## TaWGe (P3m1)
PET-OMAD-S (machine-learned potential) results
formation energy from the elements: 0.3 eV atom⁻¹

## BaSr2Ti3O9 (Cmmm)
GGA-PBEsol results
formation energy from the elements: -3.2 eV atom⁻¹

## YRe<sub>2</sub>Fe<sub>10</sub> intermetallic (Immm, No. 71)
GGA-PBE results
formation energy from the elements: 0.0 eV atom⁻¹

## Sn<sub>2</sub>CO<sub>6</sub> (C222, No. 21)
GGA-PBEsol results
remark: doubtful: it includes the strain energy of another functional's geometry
formation energy from the elements: -1.1 eV atom⁻¹

## sodium vanadium fluoride Na<sub>3</sub>VF<sub>7</sub> (P4/mbm, No. 127)
PBE+U results
formation energy from the elements: -3.0 eV atom⁻¹

## Cu<sub>3</sub>GeO<sub>4</sub> (Cm, No. 8)
MACE-MPA-0 (machine-learned potential) results
remark: doubtful: it includes the strain energy of another functional's geometry
formation energy from the elements: -0.7 eV atom⁻¹

## ordered CaMg<sub>1.75</sub>Zn<sub>0.25</sub> (Amm2, No. 38)
MACE-MPA-0 (machine-learned potential) results
formation energy from the elements: -0.1 eV atom⁻¹

## TlAl2P3 (I-4m2)
PET-OMat-S (machine-learned potential) results
formation energy from the elements: -0.3 eV atom⁻¹